Calculated properties

* ordered Ba₀.₅Ca₀.₅O₂ in P-1: HSE theoretical band gap 4.6 eV
* As₂Ba₂Cd in Cmc2₁: r²SCAN electronic part of the relative permittivity at the r²SCAN level 9.44
* CaZrNi2As2 in P63/mmc: r²SCAN net magnetization 0.0 μB per atom
* UTiC2 in R-3m, no spin: r²SCAN formation energy per atom -0.5 eV per atom
* GaO₆TaTi in P4₂nm: HSE high-frequency relative permittivity 4.95, minimum optical phonon frequency at q = 0 -19 cm-1, maximum zone-center phonon frequency with LO-TO splitting 862 cm-1
* AsLiMnO₅ in P-1: r²SCAN+U+rVV10 bulk modulus B0 106 GPa
* Mg₃O₈Ta₂ in R-3m: r²SCAN cell volume per atom 12 Å3/atom
* elpasolite F₆NaRb₂Y in Fm-3m: r²SCAN electronic part of the relative permittivity at the r²SCAN level 2.06